Calculated properties

## α-magnesium chloride (R-3m), 2D sheet, 2L
PBE+D3 results
ionization potential: 8.21 eV

## Ir3Pt (P63/mmc), (0001) surface, 9.0 Å film
DFT (PBEsol) results
surface energy: 2.21 J/m2